* Na3K2P3O10 (C2/c, #15): r2SCAN energy of formation -2.45 eV per atom
* CaBiCuSe3 (P21/m): r2SCAN+rVV10 energy of formation -0.94 eV per atom
* Ag2ZnS4C4N4 (C2/c, #15): r2SCAN energy of formation 0.09 eV per atom
* YCaSr2Te4 (P2/m, #10): r2SCAN+rVV10 energy of formation -1.87 eV per atom
* Cd2Au4Ce (I4/mmm, #139): r2SCAN energy of formation -0.55 eV per atom
* HfFeAl (Imma): r2SCAN energy of formation -0.39 eV per atom
* V6Ge5 (Ibam): r2SCAN energy of formation -0.35 eV per atom
* CrTa4Te4 (Pbam): r2SCAN+rVV10 energy of formation -0.37 eV per atom
* SnTlRbI4 (I4mm, #107): r2SCAN+rVV10 energy of formation -0.85 eV per atom
* TlCs5Br6 (C2/m, #12): r2SCAN+rVV10 energy of formation -1.83 eV per atom
* InBaIO6 (P312, #149): r2SCAN energy of formation -1.52 eV per atom
* AuY4C2Sb (P-6m2, #187): r2SCAN energy of formation -0.71 eV per atom
* C16H11N5S2 (P-1): r2SCAN+rVV10 energy of formation 0.08 eV per atom
* Pd5Ni2La5 (C2/m, #12): r2SCAN energy of formation -0.67 eV per atom
* Y3PtGa3Ge2 (P-62m): r2SCAN energy of formation -0.91 eV per atom
* NaI2 (C2/c, #15): r2SCAN+rVV10 energy of formation -0.90 eV per atom
* La3Rh8Pd (R-3m): r2SCAN energy of formation -0.57 eV per atom
* Ba6Co6O16F (Cm): r2SCAN+U energy of formation -2.07 eV per atom
* Ru2Ca3Ge7 (Cmmm, #65): r2SCAN energy of formation -0.42 eV per atom
* Pd4LaGe (Cmmm, #65): r2SCAN energy of formation -0.79 eV per atom
* ordered Cs0.8Rb0.2F (I4/m, #87): r2SCAN energy of formation -2.85 eV per atom
* SnVZr (I4/mmm, #139): r2SCAN energy of formation -0.40 eV per atom
* NiCrAs2 (Pnnm, #58): r2SCAN energy of formation -0.29 eV per atom
* C16H12N8Zn (C2/c, #15): r2SCAN+rVV10 energy of formation 0.05 eV per atom
* GaPdBa (Pbcm, #57): r2SCAN energy of formation -0.62 eV per atom
* Cs2BaPbBr6 (P21/c): r2SCAN+rVV10 energy of formation -1.88 eV per atom
* E-phase NiTiSi: r2SCAN energy of formation -0.87 eV per atom
* AlZnPtRu (F-43m, #216): r2SCAN energy of formation -0.68 eV per atom
* InEuCl3 (Cmcm, #63): r2SCAN+rVV10 energy of formation -2.05 eV per atom
* CuNi9Nb2 (P4/mmm, #123): r2SCAN energy of formation -0.17 eV per atom
* In5Pd2Sr (Immm, #71): r2SCAN energy of formation -0.56 eV per atom
* Ag6LaCa5 (Cmmm, #65): r2SCAN energy of formation -0.28 eV per atom